Calculated properties

A lattice N atom given an initial recoil energy in aluminum nitride (AlN) (P6_3mc, no. 186) (WZ, PKA coordinated by 4 Al, 192 atoms, 0 K, [0.19 0.81 -1 0.17] recoil, 14° to a PKA→bonded neighbor vector, impact parameter b = 0.4 Å for Al 1.8 Å downrange) was studied in r²SCAN molecular dynamics, where its peak kinetic energy of the most energetic secondary recoil for a primary recoil of 11.9 eV equals 5.6 eV, its peak kinetic energy of the most energetic secondary recoil for a primary recoil of 14.3 eV equals 7.0 eV, its peak kinetic energy of the most energetic secondary recoil for a primary recoil of 17.2 eV equals 8.6 eV, its peak kinetic energy of the most energetic secondary recoil for a primary recoil of 20.6 eV equals 10.6 eV, its peak kinetic energy of the most energetic secondary recoil for a primary recoil of 24.8 eV equals 13.1 eV and its peak kinetic energy of the most energetic secondary recoil for a primary recoil of 29.7 eV equals 16.0 eV.

Within LAK + Boltzmann transport with a constant mean free path, Cu3SbS4 (Pmn21) (r2SCAN structure, axes c < b < a) (remark: the same calculation in r2SCAN missed its lab check; its Fermi surface is small, so slight doping could change this greatly; it has a gap, or nearly one, in some functional, so may be no metal) is found to have an initial slope dρ_H/dB of the ordinary Hall resistivity for B ∥ a at 295 K (negative if electron-like) of -7390 ×10⁻¹⁰ m³/C, a weak-field ordinary Hall coefficient at 295 K with the magnetic field along the b axis of -6270 ×10⁻¹⁰ m³/C, an ordinary weak-field Hall coefficient at 295 K with the field along the c axis (negative for electron-like carriers) of -7990 ×10⁻¹⁰ m³/C and a low-field ordinary Hall constant at 295 K, averaged over field directions (positive if hole-like) of -7220 ×10⁻¹⁰ m³/C.

The band of the bend of SiH bonded to two Ge and Si (4 modes per cell) at the reacting site before the step Si-H* + Hf(NMe2)4 → Si-Hf(NMe2)3* + HNMe2 on hydrogen-terminated Si0.5Ge0.5(100) (2×1 reconstruction, one hydrogen atom at each end of every dimer) (supercell cross-section 1.2 nm²) was studied in PBEsol (remark: not checked against measurements; one random arrangement of the alloy; rough, from few k-points), where its IR intensity per cell summed over both in-plane directions equals 1600 km/mol.

a free-standing (001) film of 6 cation layers cut from monoclinic (P21/c) ZrO2 (with 1 × (O replaced by 2 Cl) on each face per 27 Å² cell) was studied in one-shot HSE06 on r²SCAN+rVV10 orbitals and geometries (remark: this method missed its lab check; the k-mesh can miss a band edge), where its IP (bulk VBM, average of both sides) equals 9.13 eV.

Within CCSD(T)//ωB97X-D3(BJ), the polar dissociation of an isolated ZrCl(OH)3 molecule to Zr(OH)3⁺ and Cl⁻ by electron impact (remark: not checked against measurements) is found to have a thermochemical threshold E_th(0 K) of 8.00 eV.

Within r2SCAN, one impact of a neutral 5 eV Ar atom on graphite (0001) substrate (60° off-normal incidence, aimed along a line 1.80 Å from one top-layer C atom and 0.95 Å from another, substrate temperature 0 K, at the instant of maximum force on the projectile) (remark: not checked against measurements; one trajectory, not a mean) is found to have a potential energy U, with U = 0 for the slab at rest and the projectile infinitely far away of 0.85 eV.

Within PBEsol, wurtzite Al0.67Sc0.33N with Gd on 16.7% of the cation sites (stress-free, one quasi-random Al24Sc16Gd8N48 cell) (remark: the same calculation in r2SCAN+rVV10 missed its lab check) is found to have an electromechanical coupling coefficient k_t² of 26.5 %.

Within optB88-vdW//rev-vdW-DF2, the dissociation of adsorbed CH3N(CH)CH3 into adsorbed CH3N(C)CH3 and H on the Al/Co-terminated CoAl(110) surface (remark: not checked against measurements) is found to have a ΔE of reaction with adsorbates at infinite separation of -1.09 eV.

Within r²SCAN+rVV10, the reaction La-O-H* + Hf(NMe2)4 → La-O-Hf(NMe2)3* + HNMe2 (next cycle's ligand exchange; following O-H* + LaCp3 → O-La(C5H5)2* + CpH and then O-La(C5H5)2* + H2O → O-La(C5H5)(OH)* + CpH and then O-La(C5H5)(OH)* + H2O → O-La(OH)2* + CpH; the grafted La is bonded to two O and two OH of the surface) on α-cristobalite SiO2(101) with 4.9 single silanols per nm² (1.63 nm² cell) is found to have a ZPE correction to the transition state energy, referenced to the separated reactants of -0.01 eV and a ZPE(separated products) − ZPE(separated reactants) of 0.09 eV.

An ordered monolayer of the thiol C8H18S (R-SH → RS* + ½ H2, R = octyl) on bare Cu(100) (5.26 molecules per nm², 2 per cell) was studied in BEEF-vdW on rev-vdW-DF2 geometries (remark: this kind of calculation missed its lab check; without the metal adatoms that real thiolates bind; such changes were mostly too negative), where its change in work function after coating (Δφ) equals -1.59 eV.

Within transition-state theory on ωB97M-V//r²SCAN+rVV10, hexamethyldisilazane adsorbed on amorphous HfO2 with 6.7 OH per nm² (1.19 nm² cell) (remark: not checked against measurements; one patch of a glass that a learned potential made) is found to have an activation energy of non-dissociative desorption at 250 °C (Arrhenius) of 1.04 eV, a base-10 logarithm of the rate constant for desorption of the intact molecule in s⁻¹ at 150 °C of 6.6, a base-10 logarithm of the rate constant for desorption of the intact molecule in s⁻¹ at 250 °C of 9.0, a base-10 logarithm of the rate constant for desorption of the intact molecule in s⁻¹ at 350 °C of 10.6 and a base-10 logarithm of the rate constant for desorption of the intact molecule in s⁻¹ at 450 °C of 11.7.

Within ωB97M-V//ωB97X-D3(BJ), the gas-phase dissociative ionization e⁻ + GaBr3(py) → GaBr3 + pyridine⁺ + 2 e⁻ (py: pyridine) (remark: not checked against measurements) is found to have a thermochemical threshold E_th(0 K) of 10.52 eV.

F⁻ production by DEA to gas-phase PH2F with PH2 as the neutral fragment was studied in ωB97M-V//ωB97X-D3(BJ) (remark: not checked against measurements), where its thermochemical threshold E_th(0 K) equals 1.46 eV.

Within HSE06, an interstitial sodium atom in copper(I) oxide (Cu2O) (Pn-3m, no. 224) (remark: a lower state may be missing; the carriers may be the host's own; a further charge may be stable; this method missed its lab check) is found to have a maximum stable charge state of 1 e and a minimum stable charge state of 0.00 e.

Within r²SCAN-D4//ωB97X-D3(BJ), gaseous Co(CO) (name: carbonylcobalt) (remark: not checked against measurements) is found to have a vertical EA of 0.94 eV, an adiabatic electron affinity of 1.00 eV and a vertical detachment energy of the anion of 1.00 eV.

Within r²SCAN+rVV10, polar orthorhombic (Pca21) HfO2 with Si on 6.25% of the cation sites ((111) film, biaxial strain ε = 0%, one quasi-random cation arrangement in a Hf30Si2O64 cell) (remark: not checked against measurements) is found to have a cell length a of 5.282 angstrom, a unit-cell edge b of 4.980 angstrom and a lattice parameter c of 5.008 angstrom.

Cleavage on the (110) plane of PbS (Fm-3m) (cut between atomic planes 2.11 Å apart, with Pb and S outermost on both sides) was studied in r2SCAN (remark: on a k-mesh that may miss the band edges), where its theoretical band gap at a rigid opening of 0.15 Å equals 0.73 eV, its theoretical band gap at a rigid opening of 0.3 Å equals 0.74 eV, its theoretical band gap at a rigid opening of 0.45 Å equals 0.74 eV, its theoretical band gap at a rigid opening of 0.6 Å equals 0.74 eV, its theoretical band gap at a rigid opening of 0.64 Å equals 0.74 eV and its theoretical band gap at a rigid opening of 0.8 Å equals 0.74 eV.

wurtzite AlN with Gd on 33.3% of the cation sites (stress-free, one quasi-random Al32Gd16N48 cell) was studied in LDA, where its static dielectric constant perpendicular to c at fixed strain equals 11.20 and its ε_∥(0) for E ∥ c at fixed strain equals 14.16.

Within HSE06, phosphorus replacing sulfur in 1T-hafnium disulphide (P-3m1, no. 164) (remark: not checked against measurements) is found to have a (0/1-) CTL above the VBM of 0.55 eV and a (0/1-) CTL below the CBM of 1.29 eV.

Within ωB97X-D3(BJ), the homogeneous gas reaction MoO2Br2 + Si2H6 → MoO(SiH3O)(SiH3)Br2 (addition route) is found to have a q_Hirshfeld(Mo) in the product of 0.72 e and a Hirshfeld charge of the reaction-site Si atom in the product of 0.38 e.

Within RPBE, θ-CuAl2 (101)[010] STGB containing W substituted for Al (1.08 at/nm² of solute) (remark: not checked against measurements; a lower structure of the clean boundary exists) is found to have a segregation energy from the same sort of site in bulk CuAl2 (negative if bound) at the most stable site of -0.19 eV.

gaseous Zr(NH2)(NMe2)2⁺ (cation of: amidobis(dimethylamido)zirconium) was studied in ωB97M-V//ωB97X-D3(BJ), where its spin degeneracy of the electronic ground state equals 1.

An interstitial hafnium atom in silicon (Si) (charge +1, spin 3/2, about Td symmetry, nucleus: Si with 4 Si at 2.34 to 2.36 Å, 4.54 Å from the atom with the most spin, mean of 12 alike) was studied in PBEsol on HSE06 geometries (remark: the isotropic part lacks core polarization), where its ²⁹Si a_iso equals -7.00 MHz and its anisotropic HF interaction constant b for ²⁹Si (defined by A∥ = a + 2b) equals -0.10 MHz.

The reaction [CHO2]* + Ru(tmm)(CO)3 → [CHO2]Ru(tmm)(CO)2* + CO (Ru(tmm)(CO)3 = tricarbonyl(trimethylenemethane)ruthenium) at a full inhibitor layer of HCOOH (bound by HCOOH + NH2* → CHO2* + NH3; 4.3 per nm²) on amorphous Si3N4 with 4.3 NH2 and 4.3 NH per nm² (1.16 nm² cell) was studied in optB88-vdW//r²SCAN+rVV10 (remark: not checked against measurements; an unconfirmed saddle; its edge-sharing tetrahedra may be unusually reactive; one patch of a glass that a learned potential made; the slab has a lower form), where its ΔE‡ relative to the separated reactants equals 1.02 eV and its reaction barrier from the adsorbed state equals 1.82 eV.

single-layer SnSe2 stacked on polar single-layer CuInP2Se6 (polar layer strained into a √3×√3 on 1×1 coincidence cell at 30° rotation, with both its copper side and its dipole facing SnSe2) was studied in r²SCAN+rVV10 (remark: not checked against measurements), where its interlayer cohesive energy equals 16.61 meV/Å², its van der Waals gap (distance between facing atomic planes) equals 3.180 angstrom, its electrostatic potential difference (top vacuum minus bottom vacuum) equals 0.228 V and its number of electrons transferred per unit area from the polar layer to SnSe2 equals 4.72 ×10¹² cm⁻².

Within LDA, SrTiO3 crystallized in a perovskite lattice ((001) film at +0.5% biaxial strain, space group Ima2, pseudocubic axes a ≤ b) (remark: not checked against measurements; its symmetry isn't settled) is found to have an a-axis length of 3.873 angstrom, a cell parameter along the b axis of 3.873 angstrom, a c of 3.837 angstrom, a V per formula unit of 57.55 Å^3 and an average cation–anion–cation bond angle between linked octahedra of 170.2 deg.

Within PW6B95-D3(BJ)//ωB97X-D3(BJ), the exchange reaction CuCl(g) + BH3(g) → CuH(g) + BH2Cl(g) (remark: not checked against measurements) is found to have a Δ_rH(298 K) of 17.4 kJ/mol.

Copper replacing gallium in alpha-gallium(III) oxide (R-3c, no. 167) (atoms exchanged with reservoirs of the pure elements) was studied in rev-vdW-DF2 with HSE06 band edges (remark: not checked against measurements), where its ΔH_f (E_F = E_VBM + E_g/2) equals 4.02 eV and its thermodynamically stable charge state at E_F = E_VBM + E_g/2 equals 0.00 e.

the W monomer on Mo(110) with a quarter of the first-layer atoms replaced by Al was studied in r²SCAN+rVV10 (remark: the added element's arrangement is assumed), where its shortest distance to an Mo atom at the transition state of the lowest-barrier hop equals 2.27 angstrom, its adatom height at the transition state of the easiest hop, relative to the clean surface's outermost atom equals 1.68 angstrom, its Bader charge in the transition state (TS) of the easiest hop equals -0.68 e and its absolute Hirshfeld spin moment of the adatom at the saddle point of the easiest hop equals 0.79 μB.

Within r²SCAN-D4//ωB97X-D3(BJ), the TiH2F + F channel of gas-phase TiH2F2 dissociation (remark: not checked against measurements) is found to have a bond strength (BDE, 0 K) of 6.35 eV.

the abstraction reaction WBr5 + H → WBr4 + HBr in the gas phase was studied in ωB97X-D3(BJ), where its W–Br bond distance (reacting bond, first reactant) equals 2.39 angstrom, its Mayer bond order of the reacting W-Br bond in the first reactant equals 1.20 and its first reactant's Hirshfeld charge on tungsten equals 0.39 e.

A surface Ni atom (bonded to 6 Al and 3 Ni, and to O of the adsorbate; 0.2 Å below the adsorbate-free surface's top heavy atom) beside intact adsorbed SO2 on clean NiAl(110) surface (θ = 1.08 nm⁻²) was studied in r²SCAN on r²SCAN+rVV10 geometries, where its ground-state partial charge on Ni from Bader analysis equals -1.31 e and its Ni Bader charge (core-hole state, incl. hole charge) equals -0.62 e.